Computed values

## lithium plutonium tin chloride (LiPuSnCl6) [P-31c]
r2SCAN+rVV10 results
me*: 28.00 m₀

## silver bismuth selenide (Ag5BiSe6) [C2/m]
DFT (r2SCAN) results
nearest-neighbour Ag–Se distance: 2.61 Å
nearest-neighbour Bi–Se distance: 2.90 Å

## Sc-Au-Zn compound Sc2AuZn3 [Fmmm]
DFT (r2SCAN) results
44 component of the elastic stiffness tensor in Voigt notation: 66.9 GPa
55 component of the elastic stiffness tensor in Voigt notation: 40.4 GPa
66 component of the elastic stiffness tensor in Voigt notation: 41.5 GPa

## V-Rh-Pt compound V4Rh2Pt3 [C2/m]
DFT (r2SCAN) results
nearest-neighbour V–Rh distance: 2.57 Å
nearest-neighbour V–Pt distance: 2.66 Å

## C15H16N2O2 [P-1]
r2SCAN + SOC results
valence-band spin-splitting energy: 0.00 meV
linear spin-splitting coefficient for holes: 0.00 eV Å
spin splitting of the conduction band: 0.00 meV
CB spin-splitting coefficient α: 0.00 eV Å

## LaCuTeS [R-3m]
hybrid DFT (HSE06) results
calculated energy gap: 1.73 eV

## Ba-Ni compound Ba2Ni3 [P-3m1]
r2SCAN+rVV10 results
real part ε1 of the complex permittivity for 633 nm light: 0.33
imaginary permittivity ε″ at 633 nm: 9.6

## Mg-Pd-Au-In compound Mg5Pd2AuIn2 [P4/mbm]
DFT (r2SCAN) results
width of the energy range where the principal components of Re ε differ in sign: 0.00 eV
mean imaginary dielectric constant ε₂ due to interband transitions at wavelengths of 800 to 2500 nm: 58